Simulation summary

film of Ca(111) (Fm-3m) on Bi2Te3(0001) (R-3m) by r²SCAN+rVV10 -> minimum atom–atom distance between film and substrate 3.03 angstrom, interface dipole -0.873 eV
film of Pd(111) (Fm-3m) on TiO2(101) (I4_1/amd), fit 2 by r²SCAN+rVV10 -> minimum atom–atom distance between film and substrate 2.08 angstrom, interface dipole 0.00682 eV
film of VIr3(110) (Pm-3m) on FeAs2(010) (Pnnm), fit 2 by r²SCAN+rVV10 -> minimum atom–atom distance between film and substrate 2.39 angstrom, interface dipole -0.162 eV
film of Ni2Si(001) (Pnma) on LiAlGe(110) (F-43m) by r²SCAN+rVV10 -> minimum atom–atom distance between film and substrate 2.31 angstrom, interface dipole 1.04 eV
film of Cu(111) (Fm-3m) on Tl2PtCl6(111) (Fm-3m) by r²SCAN+rVV10 -> minimum atom–atom distance between film and substrate 2.31 angstrom, interface dipole -0.794 eV
film of Ir(111) (Fm-3m) on BaMg2Sb2(0001) (P-3m1) by r²SCAN+rVV10 -> minimum atom–atom distance between film and substrate 2.66 angstrom, interface dipole 2.32 eV
Im-3m Ta(110) on R-3m Ba3As2O8(01-12) by r²SCAN+rVV10 -> minimum atom–atom distance between film and substrate 2.11 angstrom, interface dipole 2.76 eV
film of PdTe(10-10) (P6_3/mmc) on AlGaN2(100) (Pmc2_1) [wurtzite (11-20)] by r²SCAN+rVV10 -> minimum atom–atom distance between film and substrate 2.18 angstrom, interface dipole 0.534 eV
Fm-3m Cu(111) on Fm-3m K2O(111), fit 2 by r²SCAN+rVV10 -> minimum atom–atom distance between film and substrate 3.16 angstrom, interface dipole 2.88 eV
film of PtGe2(010) (Pnnm) on La2O2Se(0001) (P-3m1) by r²SCAN+rVV10 -> minimum atom–atom distance between film and substrate 1.86 angstrom, interface dipole 1.80 eV
film of Ag2F(10-10) (P-3m1) on ZnGa2Te4(100) (I-4) by r²SCAN+rVV10 -> minimum atom–atom distance between film and substrate 2.57 angstrom, interface dipole -0.428 eV
P63/mmc Re(0001) on F-43m BeSe(111)A by r²SCAN+rVV10 -> minimum atom–atom distance between film and substrate 2.37 angstrom, interface dipole 1.44 eV
film of 4H SiC(0001)A on CaMg2N2(0001) (P-3m1) by r²SCAN+rVV10 -> minimum atom–atom distance between film and substrate 1.83 angstrom
film of Gd2BiO2(101) (I4/mmm) on HfS2(0001) (P-3m1) by r²SCAN+rVV10 -> minimum atom–atom distance between film and substrate 2.73 angstrom, interface dipole -3.20 eV
film of TiN(100) (Fm-3m) on Ba2BiSbO6(01-12) (R-3) by r²SCAN+rVV10 -> minimum atom–atom distance between film and substrate 1.91 angstrom
P63/mmc Hf2S(0001) on R-3 ZnPdF6(0001) by r²SCAN+rVV10 -> minimum atom–atom distance between film and substrate 2.83 angstrom, interface dipole -1.91 eV
film of Sn(100) (I4_1/amd) on Sb2Te3(0001) (R-3m) by r²SCAN+rVV10 -> minimum atom–atom distance between film and substrate 3.27 angstrom, interface dipole -0.217 eV
film of MgB2(10-10) (P6/mmm) on Bi2O2Se(103) (I4/mmm) by r²SCAN+rVV10 -> minimum atom–atom distance between film and substrate 1.37 angstrom, interface dipole 0.828 eV
film of Ac(111) (Fm-3m) on AlN(10-10) (P6_3mc) by r²SCAN+rVV10 -> minimum atom–atom distance between film and substrate 2.49 angstrom, interface dipole -0.631 eV
film of CuSe2(010) (Pnnm) on RbSmS2(10-14) (R-3m) by r²SCAN+rVV10 -> minimum atom–atom distance between film and substrate 3.00 angstrom, interface dipole 0.808 eV
film of MoSi2(101) (I4/mmm) on YPO4(100) (I4_1/amd) by r²SCAN+rVV10 -> minimum atom–atom distance between film and substrate 1.79 angstrom, interface dipole 1.20 eV
film of HoAs(100) (Fm-3m) on Te(10-10) (P3_121) by r²SCAN+rVV10 -> minimum atom–atom distance between film and substrate 2.67 angstrom, interface dipole -0.837 eV
R-3m PtCoO2(01-12) on Pnma PbBi2S4(001) by r²SCAN+rVV10 -> minimum atom–atom distance between film and substrate 2.22 angstrom, interface dipole 0.447 eV
film of NiSb2(010) (Pnnm) on Ag2ZnSiS4(010) (Pc) by r²SCAN+rVV10 -> minimum atom–atom distance between film and substrate 2.57 angstrom, interface dipole -0.547 eV
Pm-3m NiAl(111) on Fd-3m Ge(111), fit 2 by r²SCAN+rVV10 -> minimum atom–atom distance between film and substrate 2.32 angstrom, interface dipole 0.176 eV
film of Cs(110) (Im-3m) on Fe3Al2Si4(010) (Cmcm) by r²SCAN+rVV10 -> minimum atom–atom distance between film and substrate 3.48 angstrom, contact potential -2.97 eV
film of WN(10-10) (P-6m2) on InPS4(100) (I-4) by r²SCAN+rVV10 -> minimum atom–atom distance between film and substrate 3.09 angstrom, interface dipole 0.204 eV
film of Sr(0001) (P6_3/mmc) on BaWO4(101) (I4_1/a) by r²SCAN+rVV10 -> minimum atom–atom distance between film and substrate 2.39 angstrom, interface dipole 1.65 eV
P63/mmc Hf2S(10-12) on R-3m AgInO2(01-12) by r²SCAN+rVV10 -> minimum atom–atom distance between film and substrate 1.93 angstrom, interface dipole -0.454 eV
film of Al(100) (Fm-3m) on MnO(100) (Fm-3m) by r²SCAN+rVV10 -> minimum atom–atom distance between film and substrate 1.86 angstrom, interface dipole 1.11 eV
Fm-3m Al(100) on P-4m2 InGaAs2(112) [zincblende (110)] by r²SCAN+rVV10 -> minimum atom–atom distance between film and substrate 2.48 angstrom, interface dipole -0.0303 eV
P6/mmm LaGa2(0001) on P63mc CdSe(10-10) by r²SCAN+rVV10 -> minimum atom–atom distance between film and substrate 3.02 angstrom, interface dipole -0.975 eV